Simulation summary

Task: estimate the HSEsol result for a neutral nitrogen vacancy (V<sub>N</sub>) (site 4 of 7) in Hf<sub>2</sub>N<sub>7</sub>TiZr<sub>4</sub> in Cm, #8 (42-atom cell).
Answer: density of states within about 0.4 eV of the Fermi level 0.296 states/eV per atom

Q: What does r2SCAN+D3(BJ)-ATM give for a neutral antimony vacancy (V<sub>Sb</sub>) (site 2 of 5) in Ga<sub>6</sub>PSb<sub>5</sub> in Pm, #6 (24-atom cell)?
A: The density of states within about 0.4 eV of the Fermi level is 0.114 states/eV per atom.

Q: What does vdW-DF give for a neutral Rh vacancy (site 2 of 3) in Sr2Rh4InAs3 in P-4m2 (30-atom cell)?
A: The density of states within about 0.4 eV of the Fermi level is 0.607 states/eV per atom.

Q: What does HSEsol give for Mg substituting for Ag (site 3 of 4) in Ag2Cu3In in P3m1 (1 in 16)?
A: The density of states within about 0.4 eV of the Fermi level is 0.260 states/eV per atom.

Task: estimate the HSE06 hybrid DFT result for a neutral N vacancy (6-fold site) in Zr5TaC2N4 in P-6m2 (48-atom cell).
Answer: density of states within about 0.4 eV of the Fermi level 0.206 states/eV per atom

Q: What does N12 give for Hf<sub>2</sub>S in P-3m1, #164?
A: The density of states within about 0.4 eV of the Fermi level is 0.333 states/eV per atom.

Task: estimate the vdW-DF2 result for neutral hydrogen at an interstitial site (H<sub>i</sub>) in CaCu<sub>11</sub>Si in P-1, #2 (26-atom cell).
Answer: density of states within about 0.4 eV of the Fermi level 0.301 states/eV per atom

Task: estimate the mBEEF result for Ti2V2C3N in R-3m.
Answer: density of states within about 0.4 eV of the Fermi level 0.437 states/eV per atom

Task: estimate the DFT (PBEsol) result for CaO<sub>4</sub>Pd<sub>2</sub> in I4<sub>1</sub>/a, #88 (remark: doubtful: it relaxed to a cell whose proportions differ from the given one's by over 8%).
Answer: density of states within about 0.4 eV of the Fermi level 0.718 states/eV per atom

Task: estimate the HSE06 hybrid DFT result for a silver substitutional on gold (Ag<sub>Au</sub>) in Al<sub>2</sub>AuZr<sub>2</sub> in C2/m, #12 (1 in 6).
Answer: density of states within about 0.4 eV of the Fermi level 0.422 states/eV per atom

Task: estimate the r2SCAN meta-GGA result for Ag<sub>3</sub>Cu<sub>9</sub>Ti<sub>4</sub> in Pm-3m, #221.
Answer: density of states within about 0.4 eV of the Fermi level 0.683 states/eV per atom

Q: What does r2SCAN+rVV10 give for a neutral carbon vacancy (V<sub>C</sub>) in CGe<sub>3</sub>Sn<sub>2</sub> in Cm, #8 (30-atom cell)?
A: The density of states within about 0.4 eV of the Fermi level is 0.235 states/eV per atom.

Task: estimate the DFT-LDA result for Na replacing Li in Rb2LiCdF6 in Fm-3m, No. 225 (1 of 4 replaced).
Answer: density of states within about 0.4 eV of the Fermi level 0.699 states/eV per atom

Q: What does HSE12s give for Ga<sub>2</sub>GePd<sub>8</sub> in Immm, #71?
A: The density of states within about 0.4 eV of the Fermi level is 0.277 states/eV per atom.

Q: What does mBEEF give for Al<sub>6</sub>FeMnSc<sub>8</sub> in I4/mmm, #139?
A: The density of states within about 0.4 eV of the Fermi level is 0.531 states/eV per atom, the spin polarisation near the Fermi level is -18.17 % and the largest spin moment on one atom is 3.848 μB.

Q: What does DFT (PBEsol) give for MgRh4Zn2In in P4/mmm?
A: The density of states within about 0.4 eV of the Fermi level is 0.569 states/eV per atom.

Q: What does DFT (PBEsol) give for PdPtAs4 in P21/c?
A: The density of states within about 0.4 eV of the Fermi level is 0.146 states/eV per atom.

Task: estimate the optB88-vdW result for GaMoO<sub>4</sub> in I4<sub>1</sub>md, #109.
Answer: density of states within about 0.4 eV of the Fermi level 0.206 states/eV per atom, spin polarisation near the Fermi level 23.45 % and largest spin moment on one atom 0.665 μB

Q: What does HSE06 hybrid DFT give for a neutral Ca vacancy in CaYRhPd in F-43m (32-atom cell)?
A: The density of states within about 0.4 eV of the Fermi level is 0.378 states/eV per atom.

Task: estimate the r2SCAN meta-GGA result for a tungsten substitutional on cobalt (W<sub>Co</sub>) (12-fold site) in Al<sub>5</sub>Co<sub>2</sub> in P6<sub>3</sub>/mmc, #194 (1 in 8).
Answer: density of states within about 0.4 eV of the Fermi level 0.359 states/eV per atom

Q: What does r2SCAN+SOC give for an aluminum substitutional on germanium (Al<sub>Ge</sub>) in GeNi<sub>7</sub>P<sub>2</sub>Sb<sub>2</sub> in I4/mmm, #139 (1 in 4)?
A: The density of states within about 0.4 eV of the Fermi level is 0.398 states/eV per atom.

Task: estimate the vdW-DF-cx result for IrNb<sub>6</sub>W in Amm2, #38.
Answer: density of states within about 0.4 eV of the Fermi level 0.708 states/eV per atom

Task: estimate the DFT (PBEsol) result for Hf<sub>5</sub>In<sub>2</sub>Nb in C2/m, #12 (remark: doubtful: it relaxed to a cell whose proportions differ from the given one's by over 8%).
Answer: density of states within about 0.4 eV of the Fermi level 0.917 states/eV per atom

Q: What does DFT (PBEsol) give for a neutral native aluminum interstitial (Al<sub>i</sub>) in Al<sub>4</sub>Ca<sub>2</sub>IrPt<sub>3</sub> in P-4m2, #115 (30-atom cell)?
A: The density of states within about 0.4 eV of the Fermi level is 0.417 states/eV per atom.